First-principles data

CH2CH(CH2)O* dissociation to CH2CH(CH)O* + H* at the (111) surface of platinum by harmonic transition-state theory on RPBE//rev-vdW-DF2 => log10(k_1/s⁻¹), forward step, T = 200 °C 1.7, log10(k_1/s⁻¹), forward step, T = 300 °C 3.7, log10(k_1/s⁻¹), forward step, T = 400 °C 5.1, log10 k_b (s⁻¹ per site, unit coverages) at 300 °C 8.4
Si(100)-(2×1)-H phase with all dimers doubly occupied as H–Si–Si–H, band of the Si-H stretch of SiH bonded to three Si (the lower in wavenumber of 2 such; one mode per cell) at the reacting site after the step Si-H* + Hf(NEt2)4 → Si-Hf(NEt2)3* + HNEt2, supercell cross-section 1.2 nm² by r2SCAN+rVV10 (remark: the product may have lower forms) => d_avg of the bonds involved in the stretching mode 1.496 Å, k_∥ (Cartesian, interatomic, along the bond) 15.6 eV/Å²